Calculated properties

Within harmonic transition-state theory on rev-vdW-DF2, the reaction Ni(iPr-dad)2* → Ni(iPr-dad)* + iPr-dad* on Al/Ni-terminated NiAl(110) precovered with 4.9 C2H5 per nm² (1.64 nm² cell, iPr-dad: 1,4-diisopropyl-1,4-diazabutadiene) (remark: this method missed its lab check on clean surfaces' barriers; a lower path may have been missed; may be too fast, as any rise to the separated fragments isn't counted) is found to have a log10 of the rate constant of the forward reaction in s⁻¹ at 200 °C of -13.5, a log10 of the rate constant of the forward reaction in s⁻¹ at 300 °C of -8.7, a log10 of the rate constant of the forward reaction in s⁻¹ at 400 °C of -5.4 and a log10 of the reactive sticking coefficient at 300 °C, neglecting site blocking by the layer of -21.8. Within r2SCAN ΔSCF on r2SCAN+rVV10 geometries, a B atom (in BCl2; bonded to 2 Cl, and to 3 Co of the surface) of the adsorbed product of the step BCl3 → BCl2* + Cl* on bare Co(0001) surface (surface coverage 1.19 nm⁻²) (remark: its lab check passed, but had no case like this; the product may have lower forms) is found to have a B 1s binding energy (referenced to the Fermi level, calibrated to one measured line) of 190.23 eV. Within r2SCAN+rVV10, the etch step (*Ge)(*GeH)2GeI + I(g) → (*GeH)2GeI2 + *Ge• (I• breaking the Ge-Ge back bond) on Ge(110), with one H on each top Ge atom (1.36 nm² cell) (remark: this method missed its lab check on barriers; semilocal DFT tends to lower or remove radicals' barriers) is found to have an E_a from the adsorbed state of 0.45 eV and an energy barrier for the back reaction of 0.46 eV. gaseous TiCl3(NMe2) (name: trichloro(dimethylamido)titanium) was studied in G0W0@ωB97X-D3(BJ)//ωB97X-D3(BJ) (remark: not checked against measurements), where its binding energy of occupied level 7, counted from the highest, with levels of like energy grouped equals 12.9 eV, its binding energy of occupied level 8, counted from the highest, with levels of like energy grouped equals 13.2 eV, its binding energy of occupied level 9, counted from the highest, with levels of like energy grouped equals 14.2 eV, its binding energy of occupied level 10, counted from the highest, with levels of like energy grouped equals 14.8 eV, its binding energy of occupied level 11, counted from the highest, with levels of like energy grouped equals 16.2 eV and its binding energy of occupied level 12, counted from the highest, with levels of like energy grouped equals 16.5 eV. An O atom (bonded to 2 Ga and 1 Zn; 3.42 Å from the defect) at an O vacancy holding one H (charge +1; as H on metal; the missing O was bonded to 2 Ga and 1 Zn; nearest metals Ga at 1.5 Å, Ga at 2.1 Å, Zn at 2.3 Å, Ga at 3.3 Å and Ga at 3.4 Å) in amorphous gallium zinc oxide with an atomic Ga:Zn ratio of 1:1 was studied in r²SCAN (remark: such values missed their lab check; a learned potential made the glass), where its ¹⁷O quadrupole coupling C_Q (eQV_zz/h) equals 5.20 MHz and its EFG asymmetry parameter η equals 0.44. A freestanding [111]-oriented nanowire, 0.61 nm in diameter, of tantalum(IV) carbide (Fm3̄m) (20 atoms/cell, cell formula Ta₁₀C₁₀) was studied in PBEsol on rescaled r2SCAN geometries (remark: this method missed its lab check on elements' work functions), where its electron work function equals 3.63 eV. a bilayer of GaSe-type GaInS2 (S-In-Ga-S from the bottom) on HfSe2 in AbC CaaC stacking (sites lettered from the bottom, anions in capitals, strained to a common lattice) was studied in HSE06-D3(BJ) on r2SCAN+rVV10 geometries (remark: not checked against measurements; sensitive to the layer spacing, which this method didn't relax), where its energy relative to AbC AbbA stacking equals 119.80 meV per unit cell. Within HISS, H interstitial defect in amorphous In₂O₃ (sample mean, E_F at the conduction-band edge, referenced to ½H₂) (remark: a learned potential made the glass; the activation energy is too high, to judge by measurements) is found to have a sum of the lowest formation energy and the long-range migration barrier, charge +1 of 0.03 eV. Within TASK on r2SCAN geometries, As-substituted AlN (P63mc, N-site dopant fraction 2.78%, dopant concentration 1.3×10²¹ cm⁻³) (periodic dopants in charge state q = 0, undoped lattice parameters from r2SCAN, w/o SOC) (remark: not checked against measurements; the valence band edge is ill-defined) is found to have a calculated mean position of the As p gap level above E_VBM of 0.84 eV, a calculated bottom of the As p level in the gap, above the valence band edge of 0.53 eV, a calculated E_top − E_VBM of the As p level in the gap of 1.13 eV, an electron filling of the arsenic p level in the bandgap of 100 % and an As share of the in-gap As p level of 39 %. the reaction CH2CH(O)CCH* + O* → CHCCH(CH)O* + OH* on Ir(100) was studied in optB88-vdW//rev-vdW-DF2 (remark: the same calculation in rev-vdW-DF2 missed its lab check), where its activation energy relative to the separately adsorbed reactants equals 1.14 eV. The magnesium-calcium pair (MgGa–CaGa) in α-gallium mononitride (charge 0, spin 1, about C1 symmetry, nucleus: Ga with 4 N at 1.93 to 1.95 Å, 5.38 Å from the atom with the most spin) was studied in PBEsol on HSE06 geometries, where its nuclear quadrupole coupling constant (NQCC) of gallium-69 equals 12.5 MHz and its ∫(ρ↑ − ρ↓) dV over the atom's Voronoi cell equals -0.002 electrons. An O atom (neighbours Ga at 1.87 Å (which has 4 O), Zn at 1.95 Å (4 O), Zn at 2.24 Å (5 O), In at 2.26 Å (6 O); 2.58 Å from the defect) at an O vacancy (charge +2; the missing O was bonded to 1 In, 1 Ga and 2 Zn; nearest metals Zn at 2.2 Å, Zn at 2.4 Å, Ga at 2.5 Å, In at 2.6 Å and Ga at 3.5 Å) in amorphous InGaZnO4 (1 eV broadening, energy scale calibrated to ZnO's measured peak) was studied in r2SCAN with half a core hole (remark: such values missed their lab check; a learned potential made the glass), where its oxygen K-edge XAS onset (0.25 Mb cross-section threshold) equals 532.37 eV, its O K-edge XAS centroid (528–548 eV) equals 538.62 eV, its E_peak (O K-edge XAS, peak 1 of 3) equals 534.1 eV, its position of the 2nd of 3 oxygen K-edge absorption peaks equals 539.4 eV and its O K-edge photoabsorption peak location (no. 3 of 3) equals 544.8 eV. Within TASK on r2SCAN geometries, Si3Ge (P-4m2) with C on 1.04% of the Si sites (3.8×10²⁰ cm⁻³) (ordered alloy, periodic array of neutral dopants, site beside 4 Si, at the undoped r2SCAN lattice, site symmetry -42m, no spin-orbit coupling) (remark: not checked against measurements; another form is close in energy, and other methods may prefer it) is found to have a doped-to-undoped conduction band velocity ratio at the filling level for one electron per dopant, corrected for supercell band folding of 1.02, a Bloch spectral weight of the unfolded CB where E_F would lie if each dopant donated one electron of 96 %, a carbon admixture in the conduction band at the level reached if each dopant gave one electron of 0.1 % and a percentage contribution of the replaced atom to the undoped conduction band, at the level it would fill to if each dopant gave one electron of 0.3 %. Within transition-state theory on ωB97M-V//r2SCAN+rVV10, the etch step (*O)2SiF2 + HF(g) + NH3(g) → (*O)SiF3 + *OH + NH3(g) (HF breaking the Si-O back bond, with NH3 as the proton's relay; once the site has reacted with 1 HF) on amorphous SiO₂ with an OH coverage of 4.1 nm⁻² (site with one Si atom initially bonded to two F (1.57, 1.57 Å) and two O (1.61, 1.61 Å), 1.45 nm² surface cell) (remark: r2SCAN+rVV10 missed its lab check on barriers; one patch of a glass that a learned potential made; one site of one small amorphous model; the products lie above the transition state; the surface is metastable, as it has a lower form) is found to have a lg(k/s⁻¹) at 25 °C, reactant already adsorbed of 3.4, a lg(k/s⁻¹) at 250 °C, reactant already adsorbed of 7.5 and a lg(k/s⁻¹) at 600 °C, reactant already adsorbed of 9.7. the pre-reaction complex of the gas-phase protolysis ScBr₃ + CH₃SH → Sc(CH₃S)Br₂ + HBr (spin singlet) was studied in r2SCAN-D4//ωB97X-D3(BJ) (remark: not checked against measurements), where its 298 K enthalpy referenced to the isolated reactants equals -114.2 kJ/mol. Arsenic at the zinc position (AsZn) in ordered Mg₀.₂₅Zn₀.₇₅Se (P4̄3m) (chemically ordered alloy) was studied in r2SCAN with HSE06 band edges (remark: such peaks were too low in GaN), where its emission peak energy for radiative hole capture in charge state 0 equals 0.87 eV. Within rev-vdW-DF2//r2SCAN+rVV10, the etch step (*Si)(*SiF)2SiF + H2O(g) → (*Si)(*SiF)2Si(OH) + HF(g) (H2O replacing F) on F/Si(110) at a coverage of one F on every top-layer Si atom (lateral cell size: 1.25 nm²) (remark: not checked against measurements; includes a rearrangement after desorption) is found to have a desorption energy of the gas-phase product of -0.20 eV. the reaction AlH(CH3)2* → Al(CH3)2* + H* on Al/Co-terminated CoAl(110) precovered with 17.6 Co per nm² (0.91 nm² cell) was studied in r2SCAN+rVV10//rev-vdW-DF2 (remark: the same calculation in rev-vdW-DF2 missed its lab check on clean surfaces' barriers; the energy of spin polarization is rev-vdW-DF2's; no saddle, as the path falls straight to the products; the slab's lower magnetic state isn't used; a reactant or product has no intact minimum; further bonds break past the saddle), where its E_max(proposed path) − E(gas-phase reactant) equals -2.47 eV. Within GGA-PBEsol, perovskite BaTiO3 with 1 In for Ti and 1 Ta for Ti in 8 formula units (lowest arrangement found, stress-free, space group Cm) (remark: not checked against measurements) is found to have a wavenumber of the lowest-lying optic mode at the Brillouin-zone centre (40-atom cell, no LO–TO splitting) of 90 cm^-1 and a frequency of the hardest optical Γ mode in the 40-atom cell with no LO-TO correction of 820 cm^-1. P bound to the Si vacancy in iridium monosilicide (Pnma) was studied in r2SCAN+rVV10 on rescaled r2SCAN geometries (remark: not checked against measurements; the lowest interstitial has a host atom off its site, which may take a high barrier to reach; in the undisturbed crystal it would dissolve less, bind to vacancies more strongly and perhaps move faster), where its base-10 logarithm of the number of vacancies per host atom needed to bind half of the phosphorus atoms at 100 °C equals -72.0, its base-10 logarithm of the number of vacancies per host atom needed to bind half of the phosphorus atoms at 400 °C equals -39.8 and its base-10 logarithm of the number of vacancies per host atom needed to bind half of the phosphorus atoms at 800 °C equals -24.9. an isolated Ru adatom on Ru(0001) with 0.25 ML I was studied in r2SCAN+rVV10 (remark: functionals disagree on its spin; the slab's magnetism may be an artefact; the added element's arrangement is assumed), where its nearest Ru neighbor distance at the minimum-energy binding site equals 2.38 Å, its Δz from the clean surface's topmost atom, at the most stable binding site equals -0.45 Å, its Bader charge at the preferred adsorption site equals 0.03 e and its Hirshfeld spin moment (absolute value) of the adsorbed atom at its global-minimum adsorption site equals 1.62 μB. Within r²SCAN, B on Si's site next to S on C's site in 4H-SiC (P63mc) (4H polytype, charge 0, C3v symmetry, atom: the defect's B, with 3 C and 1 S as neighbours) is found to have a single-atom spring constant k_max along the stiffest direction with all other atoms clamped of 18.8 eV/Å², a middle eigenvalue of the on-site force-constant matrix with all other atoms held fixed of 18.5 eV/Å² and a lowest eigenvalue of the single-atom Hessian (all other atoms frozen) of 12.3 eV/Å². Within TASK on r2SCAN+rVV10 geometries, a shorted capacitor of tetragonal (P4mm) PbZr0.5Ti0.5O3 (001) between TiN(001) electrodes (17 cation planes thick, ending in (Zr,Ti)O2, ordered alloy, rock-salt TiN strained to fit the film, abrupt single-domain model) (remark: the same calculation in r2SCAN+rVV10 missed its lab check; the electrode is strained by up to 5.5%; carriers spilled into the film in r2SCAN+rVV10, so barriers and fields reflect a pinned band edge, not the interface; includes any change in the interface's bonding) is found to have a ΔΦ_B for electrons (P away from electrode − P toward electrode) of 0.68 eV. The reaction B-C + CH3OH → B-OCH3 + H-C of one molecule with one B-C bond in amorphous SiBCN with 8 at.% H (Si₂₈B₂₄N₅₄C₈H₁₀ model) (at one 1.65 Å bond picked for a low transition state, with the attacked B bonded to 2 N and 1 C, and the leaving C to 3 B and 1 Si at angles of 103°, 113° and 117° to the bond, with the molecule beside it, before it reacts) was studied in r2SCAN+rVV10 (remark: the glass is a bond-switching model), where its d(B–C) between the attacked and leaving atoms equals 1.71 Å, its B···O separation of the attacked centre and the guest molecule's O equals 1.74 Å, its d(O_molecule–H_transferred) equals 0.98 Å and its r(leaving C···transferred H) equals 2.84 Å. an α-In2Se3-type monolayer of Al2S2Se (S-Al-Se-Al-S from the bottom) (uniform polarization reversal at fixed lattice) was studied in DFT-LDA (remark: not checked against measurements), where its energy barrier for polarization switching equals 37.16 meV per 5-atom cell. Within r2SCAN on r2SCAN+rVV10 geometries, a surface N atom (bonded to 4 Ta, and to Si of the adsorbate; 0.3 Å above the adsorbate-free surface's top heavy atom) beside intact adsorbed Si2Cl6 on clean cubic TaN(100) in a distorted geometry (surface coverage 0.65 nm⁻²) (remark: the thin slab distorts; the surface is metastable, as it has a lower form; partly dissociated, with a bond stretched by over 18%) is found to have a ground-state QTAIM charge of N of -1.86 e and an atoms-in-molecules (AIM) charge on N with the core vacancy present and its charge counted of -1.53 e. Within r2SCAN with semicore states, an O atom (bonded to 2 In and 2 Ga at 1.88 to 2.45 Å) in amorphous indium gallium oxide with an atomic In:Ga ratio of 2:1 (defect-free, melt-quenched sample 7) (remark: such values missed their lab check; a learned potential made the glass) is found to have a ¹⁷O quadrupole coupling C_Q (eQV_zz/h) of -2.08 MHz. Si–O bond cleavage in Si(OSiH₃)₂(OH)-OH (a cluster model of SiO₂) by H₂F₃⁻ in aqueous solution (1 M etchant, 3 more waters treated explicitly, associative channel) was studied in r2SCAN-D4/SMD//B3LYP-D4 (remark: this method missed its lab check), where its Gibbs free energy of the reactant complex relative to the separated reactants at 25 °C equals 2.6 kJ/mol, its ΔG at 25 °C from the separated reactants to the first transition state (Si–F bond formation with hydrogen transfer) equals 46.0 kJ/mol, its G(adduct intermediate) − G(separated reactants) at 25 °C equals 15.0 kJ/mol, its Gibbs energy at 25 °C of the second transition state, where the silicon–oxygen bond breaks, referenced to infinitely separated reactants equals 24.4 kJ/mol and its G(product complex) − G(separated reactants) at 25 °C equals 2.2 kJ/mol. An ordered monolayer of the alcohol C8H18O (R-OH → RO* + H*, R = octyl, H* on a surface anion) on pristine MgO(100) was studied in rev-vdW-DF2 (remark: this kind of calculation missed its lab check; at one density or more, protons moved, so the layer isn't quite the equation's product), where its coverage Γ of lowest E per molecule (tested at 3.25, 3.79 and 4.55) equals 4.55 molecules/nm². An ordered monolayer of the thiol C11H24S (R-SH → RS* + H*, R = undecyl, H* on a surface anion) on clean wz-ZnO(101̄0) surface (2.98 molecules/nm², 1 per cell) was studied in optB88-vdW on rev-vdW-DF2 geometries (remark: not checked against measurements), where its ΔE_rxn per molecule (vs uncoated surface + gas, negative if favourable) equals -3.16 eV. Within r²SCAN, the carbon-beryllium pair (CO–BeGa) in β-gallium sesquioxide (C2/m) (charge state +1, O site with 3 Ga neighbours at 1.84–1.94 Å and Ga site with 4 O neighbours at 1.84–1.87 Å) is found to have a QTAIM charge of a single O atom 1.9 Å away from the defect centre of -1.22 e, a mean Bader charge per atom for 2 O atoms lying 2.3 Å from the defect center of -1.44 e, a QTAIM charge of a single Ga atom 2.3 Å away from the defect centre of 1.67 e, a QTAIM charge of a single O atom 2.8 Å away from the defect centre of -1.30 e, a QTAIM charge of a single O atom 2.9 Å away from the defect centre of -1.28 e and a QTAIM charge of a single Ga atom 2.9 Å away from the defect centre of 1.93 e. Within r2SCAN+rVV10 on rev-vdW-DF2 geometries, an ordered monolayer of the thiol C10H5F17S (R-SH → RS* + H*, R = 1H,1H,2H,2H-perfluorodecyl, H* on a surface anion) on bare tetragonal SrTiO3(001), SrO-ended (remark: not checked against measurements; a small difference, which magnifies errors) is found to have an energy change per molecule added on taking the packing density from 1.65 to 2.20 per nm² (negative if energy is released) of -2.0 eV and an energy change per molecule added on taking the packing density from 2.20 to 3.30 per nm² (negative if energy is released) of -1.5 eV.